At the r²SCAN+rVV10 shifted to the HSE06 gap level, CuIBr$_3$ (P$\bar{1}$, No. 2) shows a principal refractive index at 589 nm (28° from a) of 2.91, an index of refraction at 589 nm along a principal axis tilted 41° from b of 1.39 and a refractive index n for 589 nm light polarised almost normal to the a–b plane of 1.86.
According to DFT-r2SCAN, InCuMg$_2$ (P6$_3$/mmc, No. 194) has a resistivity–mean free path product along the worst axis of 20.2 ×10⁻¹⁶ Ω m².
At the DFT-r2SCAN level, Pt$_4$HfCa$_2$Ge$_3$ (P$\bar{4}$m2, No. 115) shows a resistivity–mean free path product along the worst axis of 23.4 ×10⁻¹⁶ Ω m².
According to DFT-HSE06, ZrZnLa$_2$O$_6$ (R$\bar{3}$, No. 148) has a theoretical E$_g$ (direct) of 5.71 eV and a theoretical E$_g$^SOC of 5.71 eV.